Simulation summary

- BaNi2Nb2O9 in Cmc2_1, No. 36: DFT-r2SCAN max. atomic spin moment ms 1.240 μB
- Zn3InCrO6 in R3m, No. 160: PBE+U max. atomic spin moment ms 3.030 μB
- Sr2HfFeO6 in Fm-3m, No. 225, ferromagnetic: DFT-r2SCAN max. atomic spin moment ms 1.737 μB
- LaGdV2O8 in I-4m2, No. 119, at the lattice parameters of GdErV2O8: DFT-PBE max. atomic spin moment ms 6.812 μB
- MnGeO4 in Cmmm: RPBE (remark: not the ground state) max. atomic spin moment ms 2.664 μB
- Sr2TiMnO6 in Fm-3m, No. 225: PBEsol+U (remark: not the ground state) max. atomic spin moment ms 2.905 μB
- TiBiSc2O6 in R32, No. 155: AM05+U max. atomic spin moment ms 0.370 μB
- EuPd2As2 in P4/mmm: PBE+U max. atomic spin moment ms 6.725 μB
- LiCo2F7 in C2/c, No. 15: PBE+U max. atomic spin moment ms 3.230 μB
- Co6InO8 in I4/mmm, No. 139: DFT-r2SCAN max. atomic spin moment ms 2.580 μB
- double perovskite Ba2CaIrO6: LAK (remark: not the ground state) max. atomic spin moment ms 1.748 μB
- HfNbTi2O8 in C2/m: DFT-PBEsol max. atomic spin moment ms 0.216 μB
- Mg4Mn12CdGa12 in I-43m, No. 217: DFT-PBE max. atomic spin moment ms 3.110 μB
- Mn4InGaO7 in P6_3/mmc, No. 194: DFT-r2SCAN max. atomic spin moment ms 4.460 μB
- manganese silicon nitride in Pna2_1, No. 33, strained +4.5% in shear between [100] and [001]: revPBE max. atomic spin moment ms 4.083 μB
- YBiCr2O6 in R3, No. 146, +3.6% biaxial strain parallel to (0001): WC max. atomic spin moment ms 2.860 μB
- MnNiC2O6 in R-3, No. 148: optB88-vdW+U max. atomic spin moment ms 4.619 μB
- Ag2NiF5 in C2/c: PBE+U max. atomic spin moment ms 1.830 μB
- CoCl2, sheet, +1.5% uniaxial strain along a shortest lattice vector, other dimensions held: DFT-r2SCAN max. atomic spin moment ms 2.632 μB, strain energy 0.827 meV/atom, uniaxial membrane stress (negative in compression) 0.629 N/m
- AgCrZrS4 in P2/m, No. 10, at the lattice parameters of AgCrZrSe4: DFT-r2SCAN max. atomic spin moment ms 3.087 μB
- FeOCl in P2/c: SCAN max. atomic spin moment ms 3.948 μB
- NdFeNi4 in P-6m2, No. 187, P = 12 GPa: DFT-PBEsol max. atomic spin moment ms 2.798 μB
- Hf9Mo3CrGa in P6_3/mmc, No. 194: DFT-PBE max. atomic spin moment ms 0.000 μB
- ZnNi2O4 in I41/a: DFT-r2SCAN max. atomic spin moment ms 0.930 μB